crystal; symmetry; system; theory; remark; result
pyrite-type stannic oxide; -; tin-site yttrium, 1 in 8; GGA-PBEsol; -; substitution energy -3.05 eV
iron(II) carbodiimide (11-20); P6_3/mmc; 7.6 Å film; r²SCAN; not the ground state; surface energy 0.58 J/m²
HgSnS (11-20); P3m1; 3.9 Å film; DFT-LDA; -; calculated band gap 1.26 eV
Al2GeO5 (001); Cmcm; 14.2 Å film; WC; -; calculated smallest direct gap 3.426 eV
AuSn4Sb (001); C2/c; 5.9 Å film; GGA-PBEsol; -; "mean distance to the nearest neighbour 2.835 Å; distance between the film's outermost nuclei 4.039 Å; shortest distance between two atoms 2.809 Å"
palladium(II) oxide chloride; I4_1/amd; neutral chlorine monovacancy, 30-atom cell, from the pure elements; MACE-MPA-0 (machine-learned potential); doubtful; defect formation energy 2.40 eV
beta-molybdenum monoboride (100); Cmcm; 4.7 Å film; PBEsol+DMFT; -; "largest lasting moment of a d shell in the paramagnet 0.203 μB; largest instantaneous moment of a d shell 1.794 μB; mass enhancement of the quasiparticles 1.145"
BaCu2Se2 (11-20); P-3m1; 10.4 Å film; GGA-PBEsol; -; ionization potential 3.40 eV
Sb4S2SeTe3; Cm; -; DFT-LDA; -; hole mass (harmonic mean over directions) 0.263 m_e
Pd2Cu2InSn; I4mm; -; SevenNet-0 (machine-learned potential); -; energy of formation -0.31 eV per atom
CaMgZn2Al2; P-3m1; zinc-site mercury, 1 in 12; vdW-DF2; -; density of states within about 0.4 eV of the Fermi level 0.385 states/eV per atom
ScAlGe; -; film with its surfaces parallel to the (100) planes, about 8 Å thick (on the ordered crystal's own axes), with Tl for the outermost Al; WC; -; density of states within about 0.2 eV of the Fermi level 0.521 states/eV per atom
Cs2NaTiCl6 (110); Fm-3m; 14.6 Å film; DFT-LDA; -; work function 3.92 eV
ScAsTe; P4/nmm; -; BEEF-vdW; -; density of states within about 0.4 eV of the Fermi level 0.322 states/eV per atom
SrZn2Al2 (100); I4/mmm; 8.4 Å film; TM; doubtful: it includes the strain energy of another functional's geometry; surface energy 1.20 J/m²
Ta2Se; P4/nmm; two-dimensional crystal, 1 layer; rMS-RPBEl; -; density of states within about 0.2 eV of the Fermi level 0.700 states/eV per atom
CoPt2Ni; R-3m; (11-20) surface, 8.0 Å film; GGA-PBEsol; -; calculated band gap 0.00 eV
BeAg2SnTe3S; P1; -; GGA-PBEsol; -; volume 26.9 Å³ per atom
KMnCl3; P21/m; (001) surface, 8.0 Å film; EV93; not the ground state; electron affinity 2.87 eV
hafnium disulphide; -; two-dimensional crystal; HISS; -; ionization potential 7.50 eV
FeIr3Zn2 (010); Cmmm; 19.0 Å film; r²SCAN; -; net moment 0.72 μB per atom
ZrPd5In4 (101); P4/mmm; 13.0 Å film; GGA-PBEsol; -; "mean distance to the nearest neighbour 2.745 Å; distance between the film's outermost nuclei 12.02 Å; shortest distance between two atoms 2.663 Å"
RbK2SbBr6; R3; Se substituting for Br (site 2 of 2), 1 in 18; PET-OMat-S (machine-learned potential); -; substitution energy 2.29 eV
NaLi2AsO4; Pmn2_1; oxygen-site phosphorus (site 2 of 3), 1 in 16; r²SCAN; -; "net spin moment of the cell 1 μB; largest spin moment on one atom 0.414 μB"
TiCoSn; Pnma; tin-site lead, 1 in 8; r2SCAN+rVV10; doubtful: it includes the strain energy of another functional's geometry; substitution energy 0.81 eV
HfTiNbSi6 (110); Imm2; 6.9 Å film; r²SCAN; -; density of states within about 0.2 eV of the Fermi level 0.466 states/eV per atom
LuScMn2Ru2Si4; C222; -; HSE; -; "density of states within about 0.4 eV of the Fermi level 0.293 states/eV per atom; spin polarisation near the Fermi level 5.18 %; largest spin moment on one atom 3.589 μB; energy of mixing from ScMnRuSi2 and LuMnRuSi2 in the I-4m2 structure 1.887 meV/atom"
PuOsB4 (010); Cmmm; 4.7 Å film; DFT-LDA; not the ground state; surface energy 3.18 J/m²
Ca2PtAu; P2_1/m; -; r²SCAN; -; volume 23.9 Å³ per atom
La8GeP3Te4; R-3m; -; r2SCAN-L; -; density of states within about 0.4 eV of the Fermi level 0.391 states/eV per atom
Mg2Cd2STe3 (010); Cm; 8.9 Å film; GGA-PBEsol; -; ionization potential 5.69 eV
Cs4KH5; -; film with its surfaces parallel to the (11-20) planes, about 9 Å thick (on the ordered crystal's own axes); HSE; -; electron affinity 0.69 eV